First-principles data

Calculations on the aqueous-phase redox equilibrium [PtCl3(OH)2(H2O)]⁻ + 2 e⁻ + 2 H⁺ ⇌ [PtCl3(H2O)]⁻ + 2 H2O with r²SCAN-D4/SMD//B3LYP-D4 with 12 explicit outer waters (remark: the method's mean absolute error on like measurements is 0.30 V; a species may have a lower form) yield an E° vs SHE of 0.92 V.
Calculations on the gas-phase dissociative electron attachment e⁻ + InMe(OAc) → InMe⁻ + OAc with r²SCAN-D4//ωB97X-D3(BJ) (remark: not checked against measurements) yield a 0 K thermochemical threshold energy of 2.50 eV.
Calculations on an O atom (neighbours Ga at 1.85 Å (which has 4 O), Ga at 1.91 Å (4 O), Ga at 1.91 Å (4 O)) in amorphous In-Ga oxide (In:Ga = 1:1) (defect-free, quenched sample 2, 1 eV broadening, energy scale calibrated to ZnO's measured peak) with LAK with a full core hole on r²SCAN geometries (remark: not checked against measurements; a learned potential made the glass) yield an O K-edge σ_abs at peak 1 of 3 of 1.47 Mb, an O K-edge XANES peak height (absolute cross section, 2nd of 3 peaks) of 0.48 Mb and an O K-edge XANES peak cross-section (peak 3 of 3) of 0.39 Mb.
Calculations on the aqueous H2O2 etch step on an oxidized Hf nitride surface (cluster Hf(OH)3-NHHf(OH)3, Hf-N bond broken, O-O bond kept) (with 3 extra explicit water molecules and 1 M etchant, route where the new group first attaches to the metal) with ωB97M-V/SMD//B3LYP-D4 (remark: this method missed its lab check; the metal has fewer neighbors than in many solids, so may react far more easily than its film; the metal may hold too few waters; ωB97M-V's barriers on metals are below measured ones; forms with a further bridge, which can be much lower, were left out) yield a contribution of the gas-phase electronic energy to Δ‡G at T = 25 °C of 90.2 kJ mol⁻¹, a continuum solvation correction ΔΔG_solv to the free-energy barrier at 25 °C of -30.0 kJ mol⁻¹, a ZPE contribution to ΔG‡ at 25 °C of 1.6 kJ mol⁻¹, a thermal correction to ΔH‡ at 25 °C (ZPE not included) of -0.9 kJ mol⁻¹ and a −TΔS‡ at 25 °C of 0.7 kJ mol⁻¹.
With PBE0-D3(BJ)//ωB97X-D3(BJ), we obtain for the gas-phase ion-pair formation e⁻ + C2H5Br → CH2Br⁺ + CH3⁻ + e⁻ (parent molecule: bromoethane) (remark: not checked against measurements) a 0 K thermochemical threshold energy of 12.52 eV.
Calculations on the Rh vacancy on Rh-terminated Pnma Rh2Si(100) (ideal cut, lowest-energy termination) with GGA-PBEsol (remark: not checked against measurements; a lower form of the defect may exist) yield an effective formation energy at 300 °C relative to the stoichiometric bulk crystal of 0.24 eV.
Calculations on the reaction O-H* + Ru(chd)(CO)3 → O-Ru(CO)3(chd·H)* (Ru(chd)(CO)3 = tricarbonyl(1,3-cyclohexadiene)ruthenium) on a-HfO2 (6.7 OH/nm²) (1.19 nm² supercell) with r²SCAN+rVV10 (remark: this method missed its lab check on barriers; a lower path may exist; one patch of a glass that a learned potential made) yield an ETS − EIS, with the adsorbed state as initial state (IS) of 2.27 eV and a TS energy relative to separated reactants of 1.22 eV.
With PBE0-D3(BJ)//ωB97X-D3(BJ), we obtain for an intermediate of the gas-phase ligand exchange CuCl + AlH3 → CuH + AlH2Cl (singlet, with both the old and the new bonds, off the path) (remark: not checked against measurements) a 298 K enthalpy referenced to the isolated reactants of -186.2 kJ mol⁻¹.
With rev-vdW-DF2, we obtain for BHOC(CH3)(CHC(CH3)(O))* on Cu(111) (remark: this method missed its lab check; some starts fell apart, so it may be short-lived) an E_f (vs. BH3(g), H2O(g), CH4(g), H2(g)) of 3.92 eV.
With r²SCAN ΔSCF, we obtain for a Zn atom (neighbours O at 1.93, 1.96, 2.16 and 2.30 Å; H at 1.65 Å; nearest metal Zn at 2.95 Å; 1.65 Å from the defect) at an O vacancy holding two H (charge +2; as one H on metal and a hydroxyl; the missing O was bonded to 1 In and 3 Zn; nearest metals Zn at 1.8 Å, In at 2.0 Å, Zn at 2.4 Å, Zn at 2.4 Å and In at 3.6 Å) in amorphous In-Ga-Zn-O (In:Ga:Zn = 5:1:6) (remark: not checked against measurements; a learned potential made the glass; includes a lasting rearrangement of the glass; without the cell's charged background, about 0.2 eV higher per unit of positive charge) a Zn 2p core-level binding energy shift relative to the Zn average in the defect-free film of 0.11 eV.
With ωB97X-D3(BJ), we obtain for the transition state of the gas-phase reaction Mo(MeCp)(CO)2(NO) + Si(OH)(NH2)3 → Mo(OSi(NH2)3)(CO)2(NO) + MeCpH (singlet path; second reactant: a molecular model of a silanol on nitride; surface modeled: silicon nitride; MeCpH: 1-methylcyclopentadiene) (remark: another of the model's groups binds in the highest saddle, which may lie too low) an imaginary frequency ν‡ (absolute value) of 1414 cm^-1, a d(Mo–N) of the additional bond between the reactants of 2.29 angstrom, a Mo-N Mayer bond order (extra bond between the reactants) of 0.40 and a sum of Hirshfeld charges on the atoms of the first reactant of -0.08 e.
With ωB97X-D3(BJ), we obtain for the transition state of the gas-phase oxidative addition Rh(acac)(CO) + N2H4 → Rh(acac)(NH2)2(CO) (singlet path; acac: acetylacetonate) (remark: spin-contaminated) a scissile N–N bond length of 1.94 angstrom, a Mayer bond order for the nitrogen–nitrogen bond being cleaved of 0.58, a Rh-N distance (shorter forming bond) of 1.98 Å, a Rh-N Mayer bond order (shorter forming bond) of 0.74, a Rh-N distance (longer forming bond) of 2.31 Å and a Rh-N Mayer bond order (longer forming bond) of 0.47.
With transition-state theory on optB88-vdW//r²SCAN+rVV10 (no better than guessing on published processes), we obtain for the initial uptake of RuO4 after the inhibitor butylamine (100 Pa; a full layer wherever it stays) on bare Ru(0001) vs. methylated a-SiO2 as a SiOCH model (2.8 nm⁻² Si-CH3, 1.4 nm⁻² OH) (partial pressure of the precursor: 10 Pa) (remark: r2SCAN+rVV10 missed its lab check on sticking probabilities; first steps on ideal surfaces, not a film's selectivity; one patch of a glass that a learned potential made; the slab may have a lower form; this approach missed its lab check on selectivity; uptake on Ru(0001) may be too high; uptake on SiOCH may be too low) a log10 of the uptake rate ratio of Ru(0001) to SiOCH at 150 °C of 12.0, a log10 of the uptake rate ratio of Ru(0001) to SiOCH at 250 °C of 10.5 and a log10 of the uptake rate ratio of Ru(0001) to SiOCH at 350 °C of 9.5.
With r²SCAN, we obtain for a defect pair of a phosphorus atom occupying a carbon lattice site and a chlorine atom occupying a carbon lattice site in 4H-CSi (4H polytype, charge -1, C1 symmetry, local vibrational mode: the 2nd highest of 2, in a phonon gap) a fractional contribution of the defect's phosphorus atom to the kinetic energy of the mode of 0.45, a kinetic energy fraction of the mode localized on the larger contributor of the 2 Si neighbors at 2.12 Å from the defect P of 0.22, a lesser of the fractional contributions to the mode kinetic energy from the 2 Si neighbours 2.12 Å away from the P of the defect of 0.21 and a polar angle θ of the displacement relative to c (defect P) of 88 degrees.
Calculations on the surface reaction TiNBr(ads) → TiN(ads) + Br(ads) on TiN(100) with mixed N/Ti termination with harmonic transition-state theory on optB88-vdW//rev-vdW-DF2 (remark: the same calculation in rev-vdW-DF2 missed its lab check on barriers) yield a base-10 logarithm of the forward reaction rate constant in s⁻¹ at 200 °C of 1.3, a base-10 logarithm of the forward reaction rate constant in s⁻¹ at 300 °C of 3.2, a base-10 logarithm of the forward reaction rate constant in s⁻¹ at 400 °C of 4.6 and a log10 of the reverse reaction rate per site in s⁻¹ at unit coverages and 300 °C of 12.0.
Calculations on the gas-phase dissociative electron attachment e⁻ + MgH(OiPr) → MgH⁻ + OiPr with B2GP-PLYP-D3(BJ)//ωB97X-D3(BJ) (remark: not checked against measurements) yield a 0 K thermochemical threshold energy of 3.55 eV.